DFT results

At the HSE06 level, a pair made of magnesium at the indium position and zirconium at the indium position in cubic indium oxide (charge +1, spin 1/2, on the In site with 6 O at a mean 2.18 Å and the In site with 6 O at a mean 2.19 Å, about C1 symmetry, nucleus: In with 6 O at 2.12 to 2.29 Å, 2.29 Å from the atom with the most spin) (remark: the isotropic part lacks core polarization) shows a ¹¹⁵In hyperfine A-tensor eigenvalue with the smallest absolute value of -46.9 MHz, a principal ¹¹⁵In hyperfine coupling constant of intermediate magnitude of -48.7 MHz and a ¹¹⁵In hyperfine A-tensor eigenvalue with the largest absolute value of -54.6 MHz.
At the HSE06 level, P on In's site next to Si on In's site in zinc-blende InP in F-43m (charge +2, spin 1/2, about Cs symmetry, nucleus: In with 4 P at 2.55 to 2.62 Å, 6.15 Å from the atom with the most spin) (remark: the isotropic part lacks core polarization) shows a ¹¹⁵In hyperfine A-tensor eigenvalue with the smallest absolute value of 91.5 MHz, a principal ¹¹⁵In hyperfine coupling constant of intermediate magnitude of 92.1 MHz and a ¹¹⁵In hyperfine A-tensor eigenvalue with the largest absolute value of 117 MHz.